Relaxed structures from a DFT study of an O vacancy in a stack of monoclinic HfO2(001) between Ti3AlC(001) electrodes

They can include metastable forms and reference structures, such as a clean host or a free molecule. Learned potentials proposed many of the starting structures, and made any amorphous part.

A periodic cell (Al24C16Hf60O119Ti56, net moment 1.8 μB), relaxed in HSE06:
275
Lattice="11.465 0 0 0.1213 11.555 0 -0.1703 -0.0264 27.0617" pbc="T T T"
Al 5.252 0.048 0.029
Al 10.988 0.022 0.05
Ti 5.62 3.128 0.006
Al 8.393 8.836 0.033
Ti 2.594 6.083 0.055
Al 8.28 3.109 0.224
Al 5.423 5.8 0.234
Al 2.547 8.814 0.189
Ti 1.063 1.583 1.826
Ti 6.867 10.225 1.822
Ti 3.893 1.584 1.858
Ti 1.105 4.425 1.875
Ti 9.72 7.32 1.938
C 2.451 0.127 1.988
C 8.2 0.113 2.038
Ti 6.743 1.524 2.003
Ti 9.66 1.548 2.04
C 11.1 2.998 2.047
Ti 3.914 4.411 2.037
Ti 6.898 7.377 2.001
C 5.422 8.773 2.012
C 11.16 8.783 2.049
Ti 9.711 10.206 1.982
Ti 4.041 10.259 2.019
C 5.369 3.005 2.081
Ti 9.733 4.488 2.11
C 2.53 5.886 2.102
C 8.275 5.892 2.087
Ti 1.061 7.282 2.053
Ti 3.99 7.316 2.142
Ti 1.13 10.239 2.072
Ti 6.819 4.462 2.227
Ti 8.106 0.032 4.101
Al 5.33 0.112 4.113
Al 11.063 0.136 4.089
Ti 2.53 0.231 4.074
Al 2.493 2.996 4.124
Al 8.25 2.983 4.148
Ti 11.217 3.055 4.136
Ti 11.067 8.692 4.127
Al 2.564 8.771 4.113
Al 8.287 8.775 4.13
Ti 5.528 8.87 4.107
Ti 5.259 2.904 4.151
Ti 2.433 5.772 4.167
Al 5.397 5.9 4.169
Al 11.129 5.88 4.169
Ti 8.351 5.982 4.207
Ti 1.13 10.224 6.041
Ti 9.659 1.536 6.14
Ti 3.979 7.337 6.147
C 2.464 0.115 6.161
C 8.2 0.103 6.179
C 5.382 2.987 6.221
C 11.088 3.001 6.224
Ti 6.833 4.429 6.167
C 5.426 8.779 6.181
C 11.148 8.773 6.223
Ti 9.703 10.187 6.173
Ti 4.058 10.276 6.191
Ti 6.721 1.48 6.266
Ti 1.089 1.602 6.262
Ti 3.913 4.407 6.265
Ti 9.724 4.488 6.292
C 2.531 5.891 6.264
Ti 1.058 7.288 6.271
Ti 6.885 7.364 6.296
Ti 3.912 1.553 6.378
Ti 1.087 4.435 6.447
C 8.255 5.896 6.353
Ti 9.699 7.342 6.427
Ti 6.873 10.212 6.359
Al 8.246 2.912 8.04
Al 2.558 8.885 8.004
Al 11.039 0.037 8.054
Al 5.388 5.845 8.115
Ti 5.36 8.598 8.248
Ti 2.26 -0.006 8.257
Al 5.302 0.079 8.341
Ti 8.285 0.168 8.279
Al 2.579 3.065 8.271
Ti 5.319 3.113 8.315
Al 11.099 5.877 8.253
Ti 11.322 8.965 8.334
Ti 11.091 2.761 8.354
Ti 2.643 6.148 8.408
Al 8.387 8.941 8.39
Ti 8.276 5.532 8.528
O 3.543 3.235 9.915
O 2.456 0.72 9.996
O 10.367 5.838 9.97
O 8.056 0.959 10.143
O 5.768 8.288 10.108
O 0.219 2.36 10.308
O 11.28 8.585 10.255
O 5.272 11.447 10.296
O 2.553 6.718 10.428
O 7.585 4.835 10.521
Hf 6.414 6.44 10.876
Hf 1.813 8.529 10.869
Hf 4.071 1.566 10.961
Hf 10.953 4.108 10.959
Hf 7.737 2.859 11.097
Hf 8.824 10.962 11.095
Hf 0.85 0.637 11.226
Hf 3.206 4.948 11.209
Hf 10.148 7.35 11.351
Hf 5.439 9.762 11.385
O 5.822 2.473 11.576
O 8.133 7.26 11.629
O 10.401 0.098 11.734
O 1.233 4.677 11.707
O 3.495 9.383 11.68
O 9.601 3.098 12.14
O 5.096 5.379 12.082
O 7.357 10.045 12.242
O 2.748 0.765 12.413
O 0.566 7.603 12.402
O 3.542 3.179 12.547
O 1.25 10.164 12.467
O 10.411 5.574 12.584
O 5.854 7.844 12.635
O 8.12 0.889 12.667
O 9.721 8.737 12.909
O 0.485 1.667 13.025
O 7.383 3.857 13.055
O 2.876 6.062 13.117
O 5.11 10.826 13.17
Hf 5.416 3.531 13.449
Hf 9.975 1.228 13.521
Hf 0.88 5.826 13.546
Hf 7.732 8.191 13.489
Hf 3.086 10.463 13.515
Hf 9.081 4.544 13.884
Hf 4.542 6.851 13.918
Hf 0.017 9.173 13.894
Hf 2.243 2.224 13.96
Hf 6.899 11.503 13.95
O 5.827 1.731 14.284
O 1.303 4.004 14.333
O 8.231 6.388 14.28
O 3.586 8.626 14.295
O 10.584 11 14.339
O 9.999 2.878 14.842
O 5.456 5.16 14.834
O 0.914 7.469 14.94
O 7.795 9.802 14.875
O 3.105 0.516 14.964
O 8.493 0.791 15.225
O 3.908 3.105 15.172
O 10.833 5.416 15.179
O 6.274 7.734 15.197
O 1.67 10.032 15.161
O 8.071 4.254 15.713
O 10.361 8.815 15.667
O 1.146 1.899 15.762
O 3.566 6.566 15.801
O 5.909 11.206 15.806
Hf 4.792 1.418 16.14
Hf 0.241 3.729 16.131
Hf 7.153 6.055 16.127
Hf 2.584 8.339 16.147
Hf 9.499 10.649 16.132
Hf 8.542 2.446 16.54
Hf 1.638 0.101 16.585
Hf 3.979 4.725 16.552
Hf 10.889 7.044 16.552
Hf 6.319 9.361 16.563
O 6.536 2.151 16.918
O 1.974 4.463 16.914
O 4.313 9.1 16.916
O 8.88 6.713 16.97
O 11.224 11.305 16.955
O 10.418 2.719 17.477
O 5.874 5.032 17.509
O 1.312 7.321 17.542
O 8.215 9.645 17.521
O 3.542 0.393 17.553
O 8.844 0.558 17.841
O 4.267 2.849 17.777
O 11.181 5.181 17.806
O 6.624 7.486 17.808
O 2.059 9.778 17.832
O 8.164 3.515 18.346
O 10.515 8.124 18.35
O 1.279 1.102 18.407
O 3.626 5.691 18.436
O 5.952 10.338 18.421
Hf 6.168 3.158 18.737
Hf 10.725 0.819 18.762
Hf 1.613 5.448 18.765
Hf 8.514 7.789 18.778
Hf 3.952 10.073 18.786
Hf 3.015 1.813 19.187
Hf 9.88 4.186 19.167
Hf 5.355 6.474 19.197
Hf 0.77 8.751 19.209
Hf 7.687 11.089 19.184
O 2.002 3.577 19.511
O 6.673 1.356 19.561
O 4.356 8.235 19.552
O 11.342 10.588 19.619
O 9.065 6.038 19.681
O 10.71 2.462 20.057
O 1.674 7.075 20.142
O 3.902 0.139 20.155
O 6.277 4.783 20.169
O 8.593 9.435 20.161
O 4.707 2.734 20.352
O 7.039 7.363 20.413
O 0.143 5.013 20.45
O 2.47 9.64 20.542
O 8.794 3.857 20.953
O 11.144 8.4 20.997
O 6.644 10.804 21.006
O 1.967 1.484 21.074
O 4.372 6.176 21.059
Hf 5.545 1.014 21.349
Hf 1.024 3.308 21.346
Hf 7.931 5.66 21.446
Hf 3.406 7.94 21.438
Hf 10.289 10.297 21.395
Hf 9.249 2.033 21.699
Hf 4.866 4.325 21.806
Hf 0.226 6.641 21.829
Hf 7.109 9.002 21.838
Hf 2.479 11.23 21.924
O 2.814 3.951 22.118
O 7.289 1.64 22.231
O 5.093 8.735 22.222
O 0.522 10.906 22.371
O 11.127 2.314 22.53
O 9.732 5.969 22.524
O 2.102 6.869 22.681
O 4.245 0.039 22.79
O 6.686 4.653 22.845
O 9.059 9.231 22.772
O 9.556 0.226 22.884
O 5.04 2.456 22.906
O 7.433 7.197 22.966
O 0.567 4.726 23.119
O 2.848 9.338 23.307
O 8.871 3.126 23.579
O 11.323 7.761 23.615
O 4.435 5.33 23.659
O 6.778 10.089 23.666
O 1.946 0.718 23.856
Hf -0.06 0.828 23.939
Hf 2.498 4.888 23.93
Hf 6.985 2.541 24.097
Hf 9.31 7.382 24.077
Hf 4.806 9.793 24.111
Hf 10.369 4.215 24.268
Hf 3.777 1.585 24.352
Hf 6.128 6.205 24.44
Hf 8.652 10.679 24.369
Hf 1.609 8.139 24.504
O 5.331 8.004 24.902
O 7.626 0.812 24.972
O 2.662 3.22 25.018
O 11.165 2.549 25.076
O 8.107 6.082 25.085
O 2.231 6.39 25.197
O 5.362 2.38 25.319
O 10.555 11.25 25.28
O 8.996 8.882 25.405
O 4.32 11.441 25.41
Al 10.864 5.801 26.933
Ti 5.176 8.51 26.937
Ti 2.498 11.473 26.937
Ti 7.898 0.374 27.002
Al 2.404 3.034 26.957
Ti 10.88 3.015 26.967
Ti 7.948 5.704 27.014
Ti 11.067 8.714 27.027
